First-principles data

Pr2ZnSn4 (Pnma, no. 62) by PBEsol with Hubbard-I f levels => calculated E_g in the Hubbard-I limit (zero or 4f-level-limited) 0.00 eV